| Crystal | Symmetry | Case | Method | Remark | Result | expt. |
|---|---|---|---|---|---|---|
| Ca2HgSn | Fm-3m | - | DFT-LDA | doubtful: the gap is so narrow that the bands may be crossed or inverted | calculated E_g^dir 0.139 eV | - |
| Ca2Pb2SbPAs2 | P1 | - | HSE06 hybrid DFT | - | calculated E_g^dir 0.720 eV | - |
| ScCsSe2O8 | P-3m1 | - | mTASK | - | calculated E_g^dir 5.558 eV | - |
| wurtzite SiC | - | starting from the wurtzite structure | HSE06 hybrid DFT | - | calculated E_g^dir 5.060 eV | SiC (cubic, F-43m): smallest direct gap = 6.0 eV (300 K) |
| K3Mg2F7 | I4/mmm | - | r2SCAN0 | - | calculated E_g^dir 10.48 eV | - |
| Sr2ScTaO6 | P4/mmm | - | DFT (PBEsol) | - | calculated E_g^dir 1.469 eV | - |
| KLiCrO4 | I-4 | - | HSE06 hybrid DFT | - | calculated E_g^dir 4.676 eV; direction-averaged hole mass m_h (harmonic mean) 5.547 m_0 | - |
| Ga4AlAsP4 | Imm2 | - | SCAN+rVV10 | - | calculated E_g^dir 1.684 eV | - |
| Ca2PtO4 | Cmmm | P = 6 GPa | DD-PBE0 | - | calculated E_g^dir 4.059 eV | - |
| ScGe2InTe5 | P3m1 | in the unit cell of ScGe2BiTe5 | DFT-LDA | doubtful: the gap is so narrow that the bands may be crossed or inverted | calculated E_g^dir 0.674 eV | - |
| ScHI2 | R3m | +3% shear strain between [1-100] and [0001] | HSE06+D3 | - | calculated E_g^dir 3.322 eV; direction-averaged hole mass m_h (harmonic mean) 0.843 m_0; E(ε) − E(0) 0.260 meV atom⁻¹; shear component of the stress tensor 0.121 GPa | - |
| PbCd3SeTe3 | Pmm2 | -0.5% biaxial strain parallel to (001) | r2SCAN meta-GGA | - | calculated E_g^dir 1.901 eV | - |